DFT results

At the r²SCAN level, a Si dangling bond (backed by three Si, a centre of the Pb family) with added H near the interface of SiO2 layer on Si0.75Ge0.25(110) strained to match silicon in-plane (at a depth of 1.0 Å in the Si0.75Ge0.25 from interface 1) (remark: one site in one model; shallow levels aren't counted; a lower structure may be missing) shows a defect charge q stable over the whole Si0.75Ge0.25 bandgap of 0.00 e.

At the TASK level, a Si vacancy near the interface of HfO2/SiO2 on Si0.75Ge0.25(001) strained to Si (distance into Si0.75Ge0.25 from interface 1: 3.1 Å (upper (001) face of Si0.75Ge0.25, SiO2 overlayer)) (remark: one site in one model; shallow levels aren't counted; the defect moves or rebonds away from this site) shows a defect charge q stable over the whole Si0.75Ge0.25 bandgap of -4 e.